Simulation summary

In experiments on YScO3 (amorphous), the band gap is 6.0 eV (film). In experiments on YScO3 (perovskite, Pnma), the density is 4.931 g/cm³ (from unit-cell volume).
Q: What does PBE0 give for orthorhombic YScO3 (yttrium scandate) (Ibca)?
A: The calculated direct gap E_g^dir is 6.38 eV, the calculated SOC-corrected band gap is 6.37 eV, the calculated density is 4.53 g/cc and the energy relative to competing phases is 38 meV per atom.

Q: What does DFT-r2SCAN give for the (311) surface of cubic Sc2RhAl (Fm-3m)?
A: The work function is 3.51 eV.

Task: estimate the DFT-r2SCAN result for the (103) surface of tetragonal Li3Mg4Ni (P4/mmm).
Answer: surface formation energy 0.82 J/m2

Q: What does DFT-r2SCAN give for HfMnSi (Pnma)?
A: The V/N is 15.6 Å^3/atom.

Q: What does HSEsol give for Cu2TiSe3 (C2/m)?
A: The calculated direct gap E_g^dir is 1.03 eV, the calculated SOC-corrected band gap is 0.83 eV, the calculated density is 6.06 g/cc and the energy relative to competing phases is 8 meV per atom.

Task: estimate the r2SCAN+rVV10 result for orthorhombic CsBi3Se5 (Pnma).
Answer: E_form -0.68 eV atom⁻¹

Q: What does r2SCAN+rVV10 give for orthorhombic CaB2C6 (Amm2)?
A: The E_form is -0.19 eV atom⁻¹.

Task: estimate the DFT-HSE06 result for BiCuTe2 (P3m1).
Answer: calculated direct gap E_g^dir 1.06 eV